{"compound": "orthorhombic HgCl2 (mercuric chloride)", "space_group": "Pnma", "system": "+1.5% biaxial strain in the (100) plane", "method": "r2SCAN+D3(BJ)", "E_strain [meV/atom]": 0.730, "average in-plane stress (σ_xx + σ_yy)/2 (tensile > 0) [GPa]": 0.411}
{"compound": "monoclinic intermetallic MoIrNi", "space_group": "P21/m", "system": "-1.5% biaxial strain in the (001) plane, other dimensions held", "method": "SOGGA", "theoretical VBM–CBM gap [eV]": 0.00}
{"compound": "orthorhombic Ba2HfOS3", "space_group": "Immm", "system": "+1% biaxial strain in the (001) plane", "method": "hybrid DFT (HSE06)", "theoretical VBM–CBM gap [eV]": 2.66}
{"compound": "SrCF", "space_group": "C2/m", "system": "-1.5% biaxial strain in the (001) plane", "method": "PET-MAD-S 1.6 (machine-learned potential)", "atomic volume [A^3/atom]": 17.4}
{"compound": "triclinic intermetallic Cu3AgAl3", "space_group": "P1", "system": "P1 order with 42% unlike pairs", "method": "hybrid DFT (HSE06)", "remark": "doubtful: it includes the strain energy of another functional's geometry", "formation energy from the elements [eV/atom]": -0.09}
{"compound": "monoclinic barium palladium sulfide BaPd2S4", "space_group": "P21/m", "system": "-0.8% biaxial strain in the (001) plane", "method": "DFT (r2SCAN)", "cell length a [Å]": 6.696, "cell parameter along the b axis [Å]": 6.762, "cell length c [Å]": 7.337, "volumetric mass density [g/cm^3]": 5.095, "mean nearest-neighbor separation [Å]": 2.380, "minimum first-shell coordination distance d_min of Pd [Å]": 2.326}
{"compound": "cubic intermetallic Ir7In", "space_group": "Fm-3m", "method": "DFT (r2SCAN)", "isotropic shear modulus μ (Hill approximation) [GPa]": 181.2, "VRH Young's modulus [GPa]": 458.8, "C11 [GPa]": 504.6, "C12 [GPa]": 238.0, "C44 [GPa]": 222.5, "ν_H": 0.266}
{"compound": "tetragonal ordered Si0.5Sn0.5", "space_group": "I-4", "system": "+0.8% biaxial strain in the (001) plane", "method": "hybrid DFT (HSE06)", "theoretical VBM–CBM gap [eV]": 1.04}
{"compound": "tetragonal intermetallic NbCo4Ag5", "space_group": "P4/mmm", "method": "OFR2", "average DOS within approximately ±0.2 eV of the Fermi level [states/eV per atom]": 0.655, "spin polarization near the Fermi level [%]": -44.71, "largest atomic spin magnetic moment [μ_B]": 1.870}
{"compound": "tetragonal lanthanum gold sulfide La5AuS8", "space_group": "I-4", "method": "DFT (PBEsol)", "volumetric mass density [g/cm^3]": 6.037, "mean nearest-neighbor separation [Å]": 2.812, "cell length a [Å]": 8.506, "cell length c [Å]": 8.727, "average distance from the Au site to its 4 nearest neighbors [Å]": 2.753}
{"compound": "AgAu3Sb", "space_group": "C2/c", "method": "hybrid DFT (HSE06)", "formation energy from the elements [eV/atom]": 0.02}
{"compound": "SnFeH", "space_group": "Pmma", "method": "DFT (PBEsol)", "isotropic shear modulus μ (Hill approximation) [GPa]": 53.42, "VRH Young's modulus [GPa]": 139.6, "ν_H": 0.307, "isotropic aggregate V_P [km s⁻¹]": 4.761, "polycrystalline transverse sound velocity [km s⁻¹]": 2.514, "Debye temperature from elastic wave velocities [K]": 370.7}
{"compound": "In5As2P2Sb", "space_group": "P1", "system": "P1 order with 56% unlike pairs", "method": "DFT (r2SCAN)", "formation energy from the elements [eV/atom]": -0.33}
{"compound": "monoclinic C5H5NO3S", "space_group": "P21/c", "method": "HSE03", "theoretical VBM–CBM gap [eV]": 4.05}
{"compound": "monoclinic barium scandium oxide Ba2Sc2O5", "space_group": "P21/c", "method": "DFT (PBEsol)", "theoretical direct band gap [eV]": 3.483}
{"compound": "orthorhombic intermetallic Mn2CoSn3", "space_group": "Cmmm", "method": "PET-OMat-S (machine-learned potential)", "formation energy from the elements [eV/atom]": -0.05}